Computed values

Q: What does DFT-r2SCAN give for an As_O center in α-quartz GeO2?
A: The off-center distance of the As dopant, charge state +5 is 2.04 Å.